1. MnBeSe2 [I-42d], on the lattice of MgBeSe2: PBEsol largest spin moment on one atom 4.187 μB
2. hexagonal potassium bismuthide [P6₃/mmc], 4 GPa: PBEsol lowest optical phonon at the zone centre (negative if imaginary) 15.07 cm⁻¹